Simulation summary

AM05 run on ZnAl4As4S (R3m), +1.6% biaxial strain in the (0001) plane finished: calculated direct gap E_g,dir = 1.338 eV
DFT (LDA) run on Zn2SSe (P-4m2) finished: calculated direct gap E_g,dir = 1.535 eV
rSCAN run on GaAlN2 (Pmmn), -2% biaxial strain in the (100) plane finished: calculated direct gap E_g,dir = 2.954 eV
r2SCANh+SOC run on KAg2YCl6 (R-3) finished: calculated direct gap E_g,dir = 4.603 eV
hybrid DFT (HSE06) run on TlRbBi2S4 (C2), on the lattice of CsRbBi2S4 finished: calculated direct gap E_g,dir = 2.255 eV
r2SCAN+D4 run on BaMgS2O8 (R-3) finished: calculated direct gap E_g,dir = 7.151 eV
hybrid DFT (HSE06) run on RbK2TeF (P4/mmm) finished: calculated direct gap E_g,dir = 3.065 eV
DFT (r2SCAN) run on β-GaN, -1% biaxial strain in the (110) plane finished: calculated direct gap E_g,dir = 2.174 eV [experiment: unstrained GaN (cubic, F-43m): band gap 3.3 eV]
TASK run on NaLi2BiBr6 (R-3) finished: calculated direct gap E_g,dir = 4.745 eV
HSE03 run on GeSiO4 (C2221) finished: calculated direct gap E_g,dir = 6.172 eV
hybrid DFT (HSE06) run on GaPOS3 (P1), +2.4% uniaxial strain along [001], other dimensions held finished: calculated direct gap E_g,dir = 4.233 eV
r2SCAN+D4 run on Na2AgF3 (Immm) finished: calculated direct gap E_g,dir = 2.633 eV